When 15R-silicon carbide is calculated with optB88-vdW, the directionally averaged hole effective mass (harmonic mean) is 0.619 m_e. Measurements on SiC (6H, P63mc) find a hole mass of 1 m_e (single overall value).
We ran GGA-PBEsol on Sc4In3YN8 (Pm, no. 6) (remark: doubtful) and found that its electron effective mass m* is 0.41 m_e.
We ran r2SCAN+D3(BJ) on CuI (copper iodide) (P3m1, no. 156) and found that its electron effective mass m* is 0.24 m_e. When CuI (F-43m) is measured, the electron mass is 0.33 m_e.
When RuSn2 (I4/mcm, no. 140) is calculated with GGA-PBE, the electronic DOS in a window of about ±0.2 eV centered on the Fermi energy is 0.661 states/eV per atom.